Task: estimate the DFT-r2SCAN result for GeSi (#51) (at T = 600 K).
Answer: lattice thermal conductivity 31 W/m-K, lattice thermal conductivity κ_pure of isotopically pure material 33 W/m-K, phonon thermal conductivity for a grain size of 100 nm 13 W/m-K, lattice thermal diffusivity 16 mm²/s, volumetric heat capacity at constant volume 1.86 MJ/(m³ K) and heat-capacity-weighted anharmonic linewidth (% of frequency) 0.83